Simulation summary

Calculations on HfTi5Fe4 (P4/mmm) with r²SCAN yield a Hf 5d electron count per atom (filled states) of 3.4, a barycentre of the filled part of the Hf 5d band referenced to the Fermi energy of -1.41 eV, a Ti 3d electron count per atom (filled states) of 2.9, a barycentre of the filled part of the Ti 3d band referenced to the Fermi energy of -2.14 eV, a Fe 3d electron count per atom (filled states) of 7.0 and a barycentre of the filled part of the Fe 3d band referenced to the Fermi energy of -1.96 eV.

Calculations on RbLiSeO3·2H2O (P1) with r²SCAN yield a Rb 4p electron count per atom (filled states) of 6.0, a Rb 4p-band center vs. VBM (occupied states) of -9.25 eV, a H 1s electron count per atom (filled states) of 0.4, a H 1s-band center vs. VBM (occupied states) of -6.94 eV, a Se 4p electron count per atom (filled states) of 2.2 and a Se 4p-band center vs. VBM (occupied states) of -4.40 eV.

With r2SCAN+rVV10, we obtain for La6In2NF (Fm-3m) an In 5p electron count per atom (filled states) of 2.2, a barycentre of the filled part of the In 5p band referenced to the Fermi energy of -1.43 eV, a N 2p electron count per atom (filled states) of 3.8, a barycentre of the filled part of the N 2p band referenced to the Fermi energy of -3.80 eV, a F 2p electron count per atom (filled states) of 5.3 and a barycentre of the filled part of the F 2p band referenced to the Fermi energy of -8.92 eV.

With r²SCAN, we obtain for Ca4TiN4 (P-1) a Ti 3d electron count per atom (filled states) of 2.4, a Ti 3d-band center vs. VBM (occupied states) of -1.73 eV, a N 2p electron count per atom (filled states) of 4.6 and a N 2p-band center vs. VBM (occupied states) of -1.31 eV.

Calculations on La2SnI8 (C2/m) with r2SCAN+rVV10 yield a La 5d electron count per atom (filled states) of 1.8, a La 4f electron count per atom (filled states) of 0.2, a La 4f-band center vs. VBM (occupied states) of -1.66 eV, a Sn 5s electron count per atom (filled states) of 2.0, a Sn 5s-band center vs. VBM (occupied states) of -5.33 eV and a Sn 5p electron count per atom (filled states) of 1.7.

Calculations on Cs6Br2Cl3F (C2/m) with r2SCAN+rVV10 yield a F 2p electron count per atom (filled states) of 5.8 and a F 2p-band center vs. VBM (occupied states) of -0.79 eV.

With r2SCAN+U, we obtain for BaMnF4 (Cmc21) a Ba 5p electron count per atom (filled states) of 5.9, a Ba 5p-band center vs. VBM (occupied states) of -11.13 eV, a Mn 3d electron count per atom (filled states) of 5.2, a Mn 3d-band center vs. VBM (occupied states) of -1.65 eV, a F 2p electron count per atom (filled states) of 5.8 and a F 2p-band center vs. VBM (occupied states) of -3.99 eV.

With r²SCAN, we obtain for SmTiGe (P4/nmm) a Ge 4p electron count per atom (filled states) of 3.2 and a barycentre of the filled part of the Ge 4p band referenced to the Fermi energy of -2.18 eV.